Computed values

We ran HSE on an iridium substitutional on gallium in InGaZnO4 (space group No. 10) (Ga and Zn ordered in rows, charge +3, spin 1/2, about Cs symmetry, nucleus: O with 1 Ir at 1.79 Å, 1 Ga at 2.10 Å and 1 Zn at 2.22 Å, 1.79 Å from the atom with the most spin, mean of 2 alike) and found that its isotropic part of the ¹⁷O hyperfine tensor is -14.4 MHz, its ¹⁷O anisotropic HFCC A_aniso (A∥ = A_iso + 2A_aniso) is -27.0 MHz, its electric quadrupole interaction constant eQV_zz/h of O-17 is 7.66 MHz, its EFG asymmetry parameter η is 0.77, its local spin population from Voronoi analysis is 0.145 electrons and its integrated s spin density inside the atomic PAW sphere is 0.003 electrons.